Calculated properties

crystal; symmetry; method; remark; result
tetragonal TiTa2Ir; P42/mmc, #131; PET-OMat-S (machine-learned potential); -; lowest Γ-point phonon frequency excluding acoustic modes (imaginary reported as negative) 87.99 cm-1
tetragonal Ta2Nb; P4/nmm, #129; r²SCAN; without LO-TO splitting; highest Γ-point phonon frequency 201 cm-1